Computed values

Calculations on gaseous Nb(SH)⁻ (quartet, anion of: (sulfanyl)niobium) with B2GP-PLYP-D3(BJ)//ωB97X-D3(BJ) (remark: a ground state's spin is unsure; spin-contaminated) yield an E(sextet) − E(quartet) of 0.11 eV.